Compound, Space group, Case, Theory, Remark, Result
HgBeS₂, #122, mercury-site nickel, r2SCAN with HSE06 band edges, further charges may be stable, unpaired electrons (charge +1) 3; unpaired electrons (charge 0) 2; unpaired electrons (charge -1) 1
ScO, Pmmn, "(010) surface, ending in ScO over O and, on the other side, ending in O over Sc", r²SCAN, -, mean surface energy 1.14 J/m²; mean tensile surface stress averaged over directions -0.5 N/m
AgMgGaSe3, Cm, "(010) surface, ending in AgMgGaSe3 over AgMgGaSe3", r2SCAN+rVV10, -, outer atoms move out from slab middle (Ga) -0.52 Å; outer atoms move out from slab middle (Mg) -0.45 Å; outer atoms move out from slab middle (Ag) -0.68 Å
SrLaMgTaO₆, #7, strontium vacancy, DD-RSH-CAM, -, transition level above valence band (+2/+1) 1.90 eV; transition level below conduction band (+2/+1) 5.28 eV; transition level above valence band (-1/-2) 2.29 eV; transition level below conduction band (-1/-2) 4.89 eV
C8H8O2, P21/c, "H vacancy, site 4e at 0.39 0.67 0.68", r2SCAN+rVV10 with HSE06 band edges, -, unpaired electrons (charge +1) 0.00; unpaired electrons (charge 0) 1; unpaired electrons (charge -1) 0.00
LaOS, Cmce, "(311) surface, ending in O2S over La4S2, from the bulk band edges", HSE, -, ionization potential 4.76 eV
MnGeTe₄, #10, -, r2SCAN+rVV10, -, calculated band gap 0.00 eV
Ru2TiSi, Fm-3m, "(100) surface, ending in half a plane of Ru over TiSi, from the bulk band edges", HSE, -, ionization potential 3.15 eV
calcium ferrite-type SrSc₂O₄, -, "(1 0 0) face, terminated by Sr over O, from the bulk band edges", r²SCAN, -, ionization potential 4.26 eV
2H-WS₂, -, sulfur-site chlorine, r2SCAN+rVV10 with HSE06 band edges, -, transition level above valence band (+1/0) 1.12 eV; transition level below conduction band (+1/0) 0.46 eV; transition level above valence band (0/-1) 1.52 eV; transition level below conduction band (0/-1) 0.06 eV
PbₓCd₁₋ₓSe (x = 0.943), #225, random solid solution, HSE, -, calculated gap bowing -0.08 eV
CuₓAg₁₋ₓAlSe₂ (x = 0.875), #122, random solid solution, r²SCAN, -, mixing energy 4.7 meV/atom; interaction parameter 0.171 eV per shared site; density 4.80 g/cm³; volume above Vegard's law -0.1 %
AgGaSeS, #9, "(0 1 0) face, terminated by AgSe over Ga", r²SCAN, -, tensile surface stress averaged over directions 0.5 N/m
Cu₂TiTe₃, #12, copper interstitial, r2SCAN with HSE06 band edges, -, unpaired electrons (charge +1) 0.00; unpaired electrons (charge 0) 1
Cd₄BeS₅, #82, "cadmium-site vanadium, in the growth regime where the defect forms most readily", r2SCAN with HSE06 band edges, -, formation energy with Fermi level in mid gap 0.61 eV
SrAlF₅, #14, "aluminum-site beryllium, on the 4e position, fractional coordinates 0.3, 0.21, 0.66", r2SCAN with HSE06 band edges, -, zero phonon line (electron capture at charge 0) 7.97 eV; relaxation energy (electron capture at charge 0) 1.62 eV; mean phonon energy (electron capture at charge 0) 59 meV; lower bound on the Huang Rhys factor (electron capture at charge 0) 27.5; classical barrier to nonradiative capture (electron capture at charge 0) 6.23 eV; emission peak if radiative (electron capture at charge 0) 6.35 eV
MgCd₄O₅, #82, "(1 1 0) face, terminated by half a plane of O over Cd and O, from the bulk band edges", HSE, -, ionization potential 6.38 eV
tetragonal LaOF, #129, oxygen-site chlorine, r2SCAN with HSE06 band edges, -, transition level above valence band (+1/0) 5.26 eV; transition level below conduction band (+1/0) 1.10 eV; transition level above valence band (0/-1) 5.53 eV; transition level below conduction band (0/-1) 0.84 eV
cubic Laves phase LaAl₂, -, dilute limit of Mo doping, r²SCAN, it replaces Al, heat of solution at saturation 0.85 eV; change of volume -4.4 Å³ per solute atom
Si₂(CN₂)N₂, #41, tantalum in an interstitial position, HSE, -, transition level above valence band (+1/0) 2.57 eV; transition level below conduction band (+1/0) 3.22 eV; transition level above valence band (0/-1) 2.78 eV; transition level below conduction band (0/-1) 3.01 eV; transition level above valence band (-1/-3) 5.49 eV; transition level below conduction band (-1/-3) 0.30 eV
ScNiCuSi₂, #119, "(1 0 1) face, terminated by half a plane of Sc over Ni", r²SCAN, -, work function 3.77 eV
Fe₅B₂P, #140, "(1 0 1) face, terminated by half a plane of P over Fe", r²SCAN, -, work function 4.67 eV
Ge₃TeSe₂, #156, "germanium-site cobalt, Wyck. 1b, frac. coords. 1/3 2/3 0.32", r2SCAN+rVV10 with HSE06 band edges, -, unpaired electrons (charge 0) 3; unpaired electrons (charge -1) 2
CaMg₂As₂, #164, "magnesium-site lithium, in the growth regime where the defect forms most readily", r2SCAN with HSE06 band edges, -, formation energy with Fermi level at valence band top (charge 0) 0.64 eV; formation energy with Fermi level at valence band top (charge -1) 0.67 eV